[r2SCAN+rVV10] amorphous InGaZnO4 with 6.9 OH per nm², surface Ga atom (bonded to 3 O, and to Cl of the adsorbate; 1.1 Å below the adsorbate-free surface's top heavy atom) beside reacted MoO2Cl2 (split into ClMoO2 (on O) and Cl (on Ga)), coverage 0.86 per nm² (remark: one small patch, and a learned potential made the glass; the surface is metastable, as it has a lower form; other products may be lower): shortest Ga–O bond = 1.82 Å, maximum bond distance r_max(Ga–O) = 1.90 Å, d(Ga–Cl_ads) = 2.18 Å
[HSE06 hybrid DFT] diamond cubic Si [Fd3̄m], (Sb_Si–V_Si) defect complex, charge -2, spin 1/2, about D3d symmetry, nucleus: Sb with 6 Si at 2.82 to 2.83 Å, part of the defect, 2.82 Å from the atom with the most spin (remark: probably depends on the cell's size; sensitive to the k-mesh; the isotropic part lacks core polarization): isotropic HFCC a_iso of antimony-121 = 5373 MHz, axial component (A∥ − A_iso)/2 of the antimony-121 hyperfine tensor = -7.88 MHz
[ωB97X-D3(BJ)] gaseous SiHFI⁺, singlet, cation of: fluoroiodosilyl radical: Si–H distance = 1.464 Å, Si–F distance = 1.549 Å, Si–I distance = 2.279 Å, ∠F–Si–H = 114 degrees, ∠F–Si–I = 120 degrees, ∠H–Si–I = 126 degrees
[HSE06 hybrid DFT] monoclinic HfO₂, (Si_Hf–Oᵢ) defect complex, charge -1, spin 1/2, about C1 symmetry, nucleus: O with 1 O at 1.98 Å and 3 Hf at 2.14 to 2.16 Å, with the most spin (remark: this charge is never the stable one): principal component of A(¹⁷O) with the smallest absolute value = 13.6 MHz, ¹⁷O A-tensor eigenvalue of intermediate magnitude = 14.4 MHz, largest-magnitude principal value of the ¹⁷O hyperfine tensor = -219 MHz, core-polarisation term of the isotropic ¹⁷O HFCC = 66.9 MHz
[B3LYP-D4/C-PCM] the transition state in the aqueous cleavage of the Ti-N bond of Ti(NH2)3-NHTi(NH2)3 (a cluster model of a nitrogen-rich nitride of Ti) by OH⁻, 3 further explicit waters, etchant at 1 mol/L, hydrolysis; at this point: Ti-N breaks: length of the Ti–N bond to the leaving group = 2.924 Å, magnitude of the imaginary vibrational frequency = 57 cm⁻¹
[one-shot HSE06 on r2SCAN+rVV10 orbitals and geometries] a free-standing (101) film of 4 cation layers cut from anatase (I41/amd) TiO2, 2×1 cell, with 2 NH3 taken up on each face per 39 Å² cell (remark: not checked against measurements; sensitive to the arrangement of H; one-shot gaps come out too wide in this compound; the k-mesh can miss a band edge): electron affinity averaged over both surfaces = 1.21 eV, theoretical bandgap energy (counting any surface states) = 4.17 eV
[HISS] self-trapped-hole peroxide center with net charge +2 in amorphous In-Zn mixed oxide ([In]:[Zn] = 5:1), on atoms within a few Å of an O site at the top of the valence band, originally bonded to Zn at 1.87 Å, Zn at 1.88 Å, In at 2.07 Å (remark: a learned potential made the glass; not checked against measurements, and a related check on crystals missed; a single hole may be bound too weakly; one site in one model): U_eff = -0.58 eV
[r2SCAN with semicore states] In-Ga-Zn oxide (amorphous, 3:1:1 metal atomic ratio), In atom (bonded to 6 O at 2.10 to 2.36 Å), defect-free, quenched sample 4 (remark: such values missed their lab check, which had only other elements; a learned potential made the glass): QCC C_Q for In-115 = -225 MHz
[DFT-LDA] tetragonal (P42/nmc) HfO2 with La on 3.12% of the cation sites and Nb on 3.12% of the cation sites, stress-free, one quasi-random Hf30LaNbO64 cell (remark: the same calculation in r2SCAN+rVV10 missed its lab check; the tetragonal cell is distorted, and is tetragonal only on average): relative energy with respect to the ferroelectric Pca2_1 phase = 56.5 meV per formula unit
[r2SCAN meta-GGA] polar orthorhombic (Pca21) ZrO2 with N on 3.12% of the anion sites and H on 3.12% of the anion sites, stress-free, Zr32O60N2H2 cell, single domain, axis 1 the long one and 3 along the polarization as counted from fluorite (remark: not checked against measurements): piezoelectric coefficient d33 = -0.8 pm/V, piezoelectric coefficient d31 = -3.4 pm/V, piezoelectric coefficient d32 = -3.1 pm/V, piezoelectric coefficient d15 = -3.2 pm/V, piezoelectric coefficient d24 = 8.2 pm/V, clamped-film piezoelectric coefficient d33,f along c = -2.72 pm/V
[r2SCAN on r2SCAN+rVV10 geometries] pristine Mo(110), C atom (bonded to H and 2 C, and to Mo of the surface; one of 2 alike) of intact adsorbed RuCp2, coverage 0.89 per nm² (remark: partly dissociated, with a bond stretched by over 18%): ground-state partial charge on C from Bader analysis = -0.29 e, QTAIM charge of C in the presence of the core hole, including the hole's charge = -1.28 e, adsorbate Bader electron gain in the core-hole state (overstates charge transfer) = 0.83
[transition-state theory with Eckart tunneling on ωB97M-V//ωB97X-D3(BJ)] the gas-phase reaction HfCl4 + Si(OOH)(OSiH3)3 → Hf(OOSi(OSiH3)3)Cl3 + HCl, second reactant: a molecular model of a hydroperoxide; surface modeled: silica (remark: not checked against measurements; another of the model's groups binds in the highest saddle, which may lie too low; overstated, as the saddle lies below the reactants): log₁₀ reaction probability per collision (100 °C, high-pressure limit) = -3.1, log₁₀ reaction probability per collision (200 °C, high-pressure limit) = -3.9, log₁₀ reaction probability per collision (300 °C, high-pressure limit) = -4.4, log₁₀ reaction probability per collision (400 °C, high-pressure limit) = -4.7